{"compound": "D019 Mn3Ge", "system": "(10-10) facet", "method": "r2SCAN", "remark": "on (10−10), next to Mn", "energy barrier for H2O dissociation from the molecularly adsorbed state (r²SCAN) [eV]": 0.75, "r2SCAN E_act for surface dissociation of H2O (gas-phase initial state) [eV]": 0.12, "r2SCAN final-state (FS) energy of H2O split into neighbouring adsorbates [eV]": -0.82, "r2SCAN transition-state energy for H2O dissociation [eV]": 0.119}
{"compound": "NP-LaPtSn", "system": "(101) facet", "method": "r2SCAN", "remark": "on (101), O next to La, H to La and Pt", "energy barrier for H2O dissociation from the molecularly adsorbed state (r²SCAN) [eV]": 0.04, "r2SCAN transition-state energy for H2O dissociation [eV]": -0.92}
{"compound": "Ni4Pt5", "space_group": "I4/mmm", "system": "(301) surface", "method": "r2SCAN", "remark": "on (301), O next to Ni, H to Pt", "energy barrier for H2O dissociation from the molecularly adsorbed state (r²SCAN) [eV]": 0.65, "r2SCAN final-state (FS) energy of H2O split into neighbouring adsorbates [eV]": -1.16, "r2SCAN transition-state energy for H2O dissociation [eV]": -0.045}
{"compound": "Hf3TaC4", "space_group": "P4/mmm, #123", "system": "(110) facet", "method": "r2SCAN", "remark": "on (110), O next to Hf, H to C and Hf", "energy barrier for H2O dissociation from the molecularly adsorbed state (r²SCAN) [eV]": 0.27, "r2SCAN transition-state energy for H2O dissociation [eV]": -0.489}
{"compound": "Ta2Nb3C4", "space_group": "C2/m", "system": "(31-2) surface", "method": "r2SCAN", "remark": "on (31−2), next to Nb and Ta", "energy barrier for H2O dissociation from the molecularly adsorbed state (r²SCAN) [eV]": 0.52, "r2SCAN final-state (FS) energy of H2O split into neighbouring adsorbates [eV]": -1.65, "r2SCAN transition-state energy for H2O dissociation [eV]": -0.196}
{"compound": "Hf3Rh4Si4", "space_group": "Immm", "system": "(121) surface", "method": "r2SCAN", "remark": "on (121), O next to Hf, H to Hf and Rh", "energy barrier for H2O dissociation from the molecularly adsorbed state (r²SCAN) [eV]": 0.30, "r2SCAN transition-state energy for H2O dissociation [eV]": -0.81, "r2SCAN final-state (FS) energy of H2O split into neighbouring adsorbates [eV]": -2.16}
{"compound": "HfPd5Si", "space_group": "P4/mmm, #123", "system": "(001) facet", "method": "r2SCAN", "remark": "on (001), O next to Si, H to Pd", "energy barrier for H2O dissociation from the molecularly adsorbed state (r²SCAN) [eV]": 0.49, "r2SCAN E_act for surface dissociation of H2O (gas-phase initial state) [eV]": 0.21, "r2SCAN final-state (FS) energy of H2O split into neighbouring adsorbates [eV]": -1.62, "r2SCAN transition-state energy for H2O dissociation [eV]": 0.211}
{"compound": "Sc10In3Te3", "space_group": "P-62m", "system": "(0001) surface", "method": "r2SCAN", "remark": "on the Sc side of (0001), O next to Sc, H to In and Sc", "energy barrier for H2O dissociation from the molecularly adsorbed state (r²SCAN) [eV]": 0.41, "r2SCAN transition-state energy for H2O dissociation [eV]": -0.638}
{"compound": "MnFe3Al4", "space_group": "P4/mmm", "system": "(104) surface", "method": "r2SCAN", "remark": "on (104), O next to Al, H to Al and Fe", "energy barrier for H2O dissociation from the molecularly adsorbed state (r²SCAN) [eV]": 0.56, "r2SCAN E_act for surface dissociation of H2O (gas-phase initial state) [eV]": 0.19, "r2SCAN transition-state energy for H2O dissociation [eV]": 0.192}
{"compound": "palladseite (Pd17Se15)", "system": "(100) facet", "method": "r2SCAN", "remark": "on the Pd3Se2 side of (100), O next to Pd, H to Se", "energy barrier for H2O dissociation from the molecularly adsorbed state (r²SCAN) [eV]": 1.43, "r2SCAN E_act for surface dissociation of H2O (gas-phase initial state) [eV]": 0.58, "r2SCAN final-state (FS) energy of H2O split into neighbouring adsorbates [eV]": 0.53, "r2SCAN transition-state energy for H2O dissociation [eV]": 0.584}
{"compound": "Mg2Pt5Ge", "space_group": "Pbam, #55", "system": "(201) facet", "method": "r2SCAN", "remark": "on (201), O next to Mg, H to Pt", "energy barrier for H2O dissociation from the molecularly adsorbed state (r²SCAN) [eV]": 0.78, "r2SCAN transition-state energy for H2O dissociation [eV]": -0.061}
{"compound": "Mn2Ir", "space_group": "Cmcm, #63", "system": "(131) facet", "method": "r2SCAN", "remark": "on (131), O next to Mn, H to Ir and Mn", "energy barrier for H2O dissociation from the molecularly adsorbed state (r²SCAN) [eV]": 0.52, "r2SCAN transition-state energy for H2O dissociation [eV]": -0.033}
{"compound": "Nb3Sb", "space_group": "Pm-3n, #223", "system": "(211) facet", "method": "r2SCAN", "remark": "on (211), next to Nb", "energy barrier for H2O dissociation from the molecularly adsorbed state (r²SCAN) [eV]": 0.36, "r2SCAN final-state (FS) energy of H2O split into neighbouring adsorbates [eV]": -2.41, "r2SCAN transition-state energy for H2O dissociation [eV]": -0.618}
{"compound": "HfZrN", "space_group": "P3m1, #156", "system": "(10-11) facet", "method": "r2SCAN", "remark": "on the HfN side of (10−11), next to Hf", "energy barrier for H2O dissociation from the molecularly adsorbed state (r²SCAN) [eV]": 0.19, "r2SCAN transition-state energy for H2O dissociation [eV]": -0.554}
{"compound": "Fe3Ni12Ge", "space_group": "P4/mmm, #123", "system": "(001) facet", "method": "r2SCAN", "remark": "on the Ni side of (001), next to Ni", "energy barrier for H2O dissociation from the molecularly adsorbed state (r²SCAN) [eV]": 0.45, "r2SCAN final-state (FS) energy of H2O split into neighbouring adsorbates [eV]": -1.01, "r2SCAN transition-state energy for H2O dissociation [eV]": -0.026}
{"compound": "Sr3Rh2Sn7", "space_group": "Cmmm, #65", "system": "(151) facet", "method": "r2SCAN", "remark": "on (151), O next to Sr, H to Rh and Sr", "energy barrier for H2O dissociation from the molecularly adsorbed state (r²SCAN) [eV]": 0.63, "r2SCAN transition-state energy for H2O dissociation [eV]": -0.179}
{"compound": "ScTa2C3", "space_group": "Immm, #71", "system": "(010) facet", "method": "r2SCAN", "remark": "on (010), O next to Sc, H to C and Sc", "energy barrier for H2O dissociation from the molecularly adsorbed state (r²SCAN) [eV]": 0.31, "r2SCAN transition-state energy for H2O dissociation [eV]": -0.374}
{"compound": "HfGa2", "space_group": "I41/amd", "system": "(116) surface", "method": "r2SCAN", "remark": "on (116), O next to Hf, H to Ga and Hf", "energy barrier for H2O dissociation from the molecularly adsorbed state (r²SCAN) [eV]": 0.56, "r2SCAN transition-state energy for H2O dissociation [eV]": -0.386}
{"compound": "TiCo2B4", "space_group": "Immm, #71", "system": "(112) facet", "method": "r2SCAN", "remark": "on (112), O next to Ti, H to B and Ti", "energy barrier for H2O dissociation from the molecularly adsorbed state (r²SCAN) [eV]": 0.71, "r2SCAN final-state (FS) energy of H2O split into neighbouring adsorbates [eV]": -1.06, "r2SCAN transition-state energy for H2O dissociation [eV]": -0.174}
{"compound": "Nb2Co3Ge", "space_group": "P63/mmc, #194", "system": "(11-22) facet", "method": "r2SCAN", "remark": "on (11−22), O next to Nb, H to Co and Nb", "energy barrier for H2O dissociation from the molecularly adsorbed state (r²SCAN) [eV]": 0.45, "r2SCAN transition-state energy for H2O dissociation [eV]": -0.545}
{"compound": "Ni2PtGa", "space_group": "P4/mmm", "system": "(111) surface", "method": "r2SCAN", "remark": "on (111), O next to Ni, H to Pt", "energy barrier for H2O dissociation from the molecularly adsorbed state (r²SCAN) [eV]": 0.83, "r2SCAN E_act for surface dissociation of H2O (gas-phase initial state) [eV]": 0.44, "r2SCAN transition-state energy for H2O dissociation [eV]": 0.436}
{"compound": "MoSi2-type Hf2Cu", "system": "(001) facet", "method": "r2SCAN", "remark": "on (001), nearest to Hf", "energy barrier for H2O dissociation from the molecularly adsorbed state (r²SCAN) [eV]": 0.37, "r2SCAN transition-state energy for H2O dissociation [eV]": -0.443}
{"compound": "DyNi4In6", "space_group": "I-42m, #121", "system": "(110) facet", "method": "r2SCAN", "remark": "on the DyNi2In2 side of (110), O next to Dy, H to Dy and Ni", "energy barrier for H2O dissociation from the molecularly adsorbed state (r²SCAN) [eV]": 0.39, "r2SCAN final-state (FS) energy of H2O split into neighbouring adsorbates [eV]": -1.79, "r2SCAN transition-state energy for H2O dissociation [eV]": -0.616}
{"compound": "Li3Cu13", "space_group": "Amm2, #38", "system": "(111) facet", "method": "r2SCAN", "remark": "on the LiCu3 side of (111), O next to Li, H to Cu and Li", "energy barrier for H2O dissociation from the molecularly adsorbed state (r²SCAN) [eV]": 0.36, "r2SCAN transition-state energy for H2O dissociation [eV]": -0.498}
{"compound": "LiNi2Ru2CuSi2", "space_group": "P-4m2, #115", "system": "(112) facet", "method": "r2SCAN", "remark": "on (112), O next to Li and Ni, H to Ru", "energy barrier for H2O dissociation from the molecularly adsorbed state (r²SCAN) [eV]": 0.42, "r2SCAN transition-state energy for H2O dissociation [eV]": -0.36}
{"compound": "TiTaRu2", "space_group": "Fm-3m", "system": "(110) surface", "method": "r2SCAN", "remark": "on (110), O next to Ti, H to Ru and Ti", "energy barrier for H2O dissociation from the molecularly adsorbed state (r²SCAN) [eV]": 0.32, "r2SCAN transition-state energy for H2O dissociation [eV]": -0.671}
{"compound": "L12 HoAl3", "system": "(111) facet", "method": "r2SCAN", "remark": "on (111), O next to Ho, H to Al and Ho", "energy barrier for H2O dissociation from the molecularly adsorbed state (r²SCAN) [eV]": 0.72, "r2SCAN transition-state energy for H2O dissociation [eV]": -0.065}
{"compound": "hexagonal Pd2As", "system": "(11-21) facet", "method": "r2SCAN", "remark": "on the first side of (11−21), O next to As, H to Pd", "energy barrier for H2O dissociation from the molecularly adsorbed state (r²SCAN) [eV]": 1.44, "r2SCAN E_act for surface dissociation of H2O (gas-phase initial state) [eV]": 1.13, "r2SCAN final-state (FS) energy of H2O split into neighbouring adsorbates [eV]": 0.10, "r2SCAN transition-state energy for H2O dissociation [eV]": 1.131}
{"compound": "Zr15N16", "space_group": "P-1, #2", "system": "(13-1) facet", "method": "r2SCAN", "remark": "on (13−1), O next to Zr, H to N and Zr", "energy barrier for H2O dissociation from the molecularly adsorbed state (r²SCAN) [eV]": 0.06, "r2SCAN transition-state energy for H2O dissociation [eV]": -0.866}
{"compound": "CeFe9Si4", "space_group": "I4/mcm", "system": "(110) surface", "method": "r2SCAN", "remark": "on (110), O next to Ce and Fe, H to Fe", "energy barrier for H2O dissociation from the molecularly adsorbed state (r²SCAN) [eV]": 0.35, "r2SCAN final-state (FS) energy of H2O split into neighbouring adsorbates [eV]": -2.46, "r2SCAN transition-state energy for H2O dissociation [eV]": -0.442}
{"compound": "Ta7Nb5", "space_group": "Cmmm", "system": "(201) surface", "method": "r2SCAN", "remark": "on (201), next to Ta", "energy barrier for H2O dissociation from the molecularly adsorbed state (r²SCAN) [eV]": 0.22, "r2SCAN final-state (FS) energy of H2O split into neighbouring adsorbates [eV]": -3.25, "r2SCAN transition-state energy for H2O dissociation [eV]": -0.566}
{"compound": "Ta2Nb2C3", "space_group": "C2/m", "system": "(31-1) surface", "method": "r2SCAN", "remark": "on (31−1), O nearest to Nb and Ta, H to Ta", "energy barrier for H2O dissociation from the molecularly adsorbed state (r²SCAN) [eV]": 0.53, "r2SCAN transition-state energy for H2O dissociation [eV]": -0.161}